{"formula": "tetragonal HfGeSi₄N₈", "sg": "I4̄, tetragonal", "xc": "PBE", "remark": "doubtful: it includes the strain energy of another functional's geometry", "mixing enthalpy with respect to I4̄2d GeSi₂N₄ and I4̄2d HfSi₂N₄ [meV per atom]": 59.09}